[r2SCAN+U] Mn2CrSbO6 [P21/c]: shear modulus = 94 GPa, Young's modulus = 243 GPa
[DFT-r2SCAN] trigonal HfMn₃ [P3m1], spin-unpolarized: shear modulus = 48.5 GPa, Young's modulus = 136 GPa
[DFT-r2SCAN] PtIn6Ga2O8 [Fm-3m]: shear modulus = 59 GPa, Young's modulus = 157 GPa
[DFT-r2SCAN] tetragonal HfZr₄TiSi₄ [P4/m]: shear modulus = 100 GPa, Young's modulus = 243 GPa
[DFT-r2SCAN] rock-salt YO: shear modulus = 90 GPa, Young's modulus = 225 GPa
[DFT-r2SCAN] rhombohedral V₃Ru₄Si [R3̄m]: shear modulus = 123 GPa, Young's modulus = 319 GPa
[DFT-r2SCAN] cubic Fe₃Pd [Fm3̄m]: shear modulus = 68 GPa, Young's modulus = 180 GPa
[r2SCAN+rVV10] monoclinic InAsSe [C2/m]: shear modulus = 16 GPa, Young's modulus = 42 GPa